[r²SCAN on HSE06 geometries] monoclinic ZrO2 (P21/c), C on O's site next to Si on Zr's site, charge -1, spin 1/2, on the O site with 4 Zr at a mean 2.21 Å, about C1 symmetry, nucleus: Zr with 6 O at 2.03 to 2.35 Å and 1 C at 2.35 Å, 2.35 Å from the atom with the most spin (remark: this charge is never the stable one): CQ(⁹¹Zr) = -35.1 MHz, net unpaired spin inside the atomic Voronoi polyhedron = 0.020 electrons
[PBEsol on HSE06 geometries] hafnium zirconate (Pc, monoclinic), pair made of a La dopant on a Hf site and a Mg dopant on a Hf site, polar orthorhombic phase, Hf and Zr in alternate (001) planes, charge 0, spin 1/2, about C1 symmetry, nucleus: Zr with 7 O at 2.05 to 2.27 Å, 2.09 Å from the atom with the most spin (remark: a lower, rearranged state exists): CQ(⁹¹Zr) = 25.9 MHz, net unpaired spin inside the atomic Voronoi polyhedron = -0.010 electrons